Simulation summary

2H-WS<sub>2</sub>, nearest-neighbor Cl<sub>S</sub>–Mo<sub>W</sub> pair, 2H polytype, at the measured lattice, charge +1, atom: Mo with 5 S at 2.39 to 2.40 Å and 1 Cl at 2.46 Å, part of the defect; r²SCAN; net Bader charge on Mo in the ground state 1.21 e
Mo interstitial in a-Na<sub>2</sub>Si<sub>2</sub>O<sub>5</sub>, q = 0, mean over supercells; r²SCAN (remark: a learned potential made the glass; a saddle is unconfirmed); Q<sub>Bader</sub>(Mo) at the saddle point of the migration path 1.00 e; total magnetic moment at the transition state of migration 2 μB; nearest-neighbour distance of Mo at the migration saddle point 1.92 Å; elastic strain energy of the glass network at the migration transition state 9.13 eV
TaN in P-62m, molybdenum diffusion via vacancies, substituting for Ta, as a complex with a vacant Ta site; r²SCAN; Q<sub>B</sub>(Mo, TS) from Bader charge analysis 1.37 e; transition-state molybdenum magnetic moment 0 μB; transition-state relaxation volume -2.0 Å³; shortest Mo–N separation in the transition-state geometry 2.15 Å
bare Ru(0001), Mo atom (bonded to 8 C, and to 4 Ru of the surface) of intact adsorbed Mo(C6H6)2, coverage 0.99 per nm²; r²SCAN on r²SCAN+rVV10 geometries (remark: partly dissociated, with a bond stretched by over 18%; at best metastable, as a reacted form is lower); net Bader charge of the molybdenum atom in the ground state 1.05 e; Bader atomic charge q(Mo) in the core-hole final state, hole charge counted 0.64 e; change in adsorbate Bader electron population from the ground state to the core-hole state (overestimates electron transfer) 1.18